Simulation summary

r2SCAN gives the (101) surface of SrRu2Ge2 (space group I4/mmm) (ending in half a plane of Sr over Ru) a tensile surface stress averaged over directions of 1.1 N/m.
r2SCAN gives an orthorhombic CoPV(210) slab (space group Pnma) (outermost layer P, subsurface V) a tensile surface stress averaged over directions of 1.9 N/m.
r2SCAN predicts that a hexagonal AuLa₃S₇Si(101̄0) slab (space group P6₃) (outermost layer half a layer of Au, subsurface S) has a tensile surface stress averaged over directions of 1.3 N/m.
r²SCAN+rVV10 predicts that a tetragonal AlCuGa₄Te₈(001) slab (space group P4̄2m) (outermost layer half a layer of Cu, subsurface 2 Te) has a tensile surface stress averaged over directions of 0.1 N/m.
r2SCAN gives a cubic In₂OY₆(110) slab (space group Fm3̄m) (outermost layer half a layer of Y, subsurface Y₂In₂O) a tensile surface stress averaged over directions of 0.7 N/m.
r2SCAN predicts that the (101) surface of ZrMoN2 (space group Pnma) (ending in Zr over N) has a tensile surface stress averaged over directions of 2.0 N/m.
r2SCAN gives the (10-11) surface of Ag2NiCr3Se8 (space group R-3m) (ending in half a plane of Cr over Ag) a tensile surface stress averaged over directions of 0.5 N/m.
r²SCAN+U gives a tetragonal F₆Mn₂Zn(100) slab (space group P4₂/mnm) (outermost layer 3 F, subsurface ZnMn₂) a tensile surface stress averaged over directions of 0.7 N/m.
r2SCAN gives an orthorhombic PtSY₂(021) slab (space group Cmcm) (outermost layer YS, subsurface Pt) a tensile surface stress averaged over directions of 0.7 N/m.
r2SCAN gives a monoclinic Ag₂NiO₂(112̄) slab (space group C2/m) (outermost layer AgO, subsurface Ni) a tensile surface stress averaged over directions of 2.5 N/m.
r2SCAN predicts that a hexagonal C₃GaV₄(101̄0) slab (space group P6₃/mmc) (outermost layer Ga (out of V₂GaC₂), subsurface 2 V (out of V₄C₂), 2 C (out of V₂GaC₂), V₂Ga (out of V₂GaC₂), V₂C₂ (out of V₄C₂), V₂C₂ (out of V₂GaC₂) and V₂GaC₂) has a tensile surface stress averaged over directions of 2.0 N/m.
r²SCAN+rVV10 predicts that an orthorhombic Ba₃OSi(121) slab (space group Imma) (outermost layer 2 Ba, subsurface Ba) (remark: The ionisation energy lies outside the usual range, so it may be wrong) has a tensile surface stress averaged over directions of 0.7 N/m.
r2SCAN predicts that a hexagonal InSnSr(0001) slab (space group P6₃/mmc) (outermost layer half a layer of Sr, subsurface Sn) has a tensile surface stress averaged over directions of -0.3 N/m.
r2SCAN gives the (10-11) surface of D019 WCo3 (space group P63/mmc) (ending in 2 Co over WCo) a tensile surface stress averaged over directions of 2.7 N/m.
r2SCAN gives the (001) surface of EuPdTl2 (space group Cmcm) (ending in Tl over EuPd) a tensile surface stress averaged over directions of 1.2 N/m.
r2SCAN gives the (001) surface of BaScCo4P4 (space group P4/mmm) (ending in half a plane of Ba over P) a tensile surface stress averaged over directions of 1.5 N/m.
r2SCAN predicts that a triclinic Bi₆O₁₂Ru(101̄) slab (space group P1̄) (outermost layer Bi, subsurface O and BiO) has a tensile surface stress averaged over directions of 0.0 N/m.
r2SCAN gives a tetragonal Au₂Zr(001) slab (space group I4/mmm) (outermost layer Au, subsurface Zr) a tensile surface stress averaged over directions of 2.5 N/m.
r2SCAN gives an orthorhombic NiSiZr(001) slab (space group Pnma) (outermost layer Ni, subsurface Si) a tensile surface stress averaged over directions of 1.0 N/m.
r2SCAN gives a triclinic La₆O₁₂Sn(111) slab (space group P1̄) (outermost layer 3 O, subsurface O) a tensile surface stress averaged over directions of 0.8 N/m.
r2SCAN gives the (001) surface of LaPd2Ge2 (space group I4/mmm) (ending in half a plane of La over Ge) a tensile surface stress averaged over directions of 1.0 N/m.
r2SCAN gives the (11-1) surface of AgSCN (space group C2/c) (ending in S over AgC) a tensile surface stress averaged over directions of 0.0 N/m.
r2SCAN predicts that an A15 PdV₃(100) slab (outermost layer half a layer of V, subsurface V₂Pd) has a tensile surface stress averaged over directions of 1.5 N/m.
r2SCAN predicts that the (-111) surface of Ni7PtSi8 (space group P-1) (ending in 2 Si over NiPt) has a tensile surface stress averaged over directions of 1.9 N/m.
r2SCAN predicts that the (112) surface of tetragonal strontium disulfide (SrS₂) (space group I4/mcm) (outermost layer S, subsurface Sr₂S₂) has a tensile surface stress averaged over directions of 0.6 N/m.
r2SCAN predicts that a rhombohedral Bi₃CaO₆(32̄1̄2) slab (space group R3̄) (outermost layer half a layer of O, subsurface 2 O (out of 3 O), O (out of 3 O), half a layer of O and O) has a tensile surface stress averaged over directions of -0.3 N/m.
r2SCAN predicts that a tetragonal CmSi₂(112) slab (space group I4₁/amd) (outermost layer Si, subsurface Cm) has a tensile surface stress averaged over directions of 2.4 N/m.
r2SCAN gives a monoclinic C₂NO₃Zr₆(101̄) slab (space group C2/m) (outermost layer C2NO3Zr6, subsurface C2NO3Zr6) a tensile surface stress averaged over directions of 3.4 N/m.
r2SCAN gives a tetragonal Ca₃O₇Ti₂(001) slab (space group I4/mmm) (outermost layer O, subsurface Ca) a tensile surface stress averaged over directions of 1.4 N/m.
r2SCAN predicts that a hexagonal GeTi₂(101̄0) slab (space group P6̄2m) (outermost layer Ti, subsurface Ge, Ti and GeTi2) has a tensile surface stress averaged over directions of 1.1 N/m.
r2SCAN gives a L21 Fe₂SiV(100) slab (outermost layer half a layer of VSi, subsurface 2 Fe) a tensile surface stress averaged over directions of 4.1 N/m.
r2SCAN gives an orthorhombic CoY₃(010) slab (space group Pnma) (outermost layer Y, subsurface YCo) a tensile surface stress averaged over directions of 0.7 N/m.